Simulation summary

Task: estimate the r²SCAN result for Cu solute at the fcc Ir Σ7 (321)[-111] STGB (segregant areal density 1.21 nm^-2) (remark: this method missed its lab check).
Answer: segregation energy from its most stable site in bulk Ir (negative if bound) (most stable site) -0.16 eV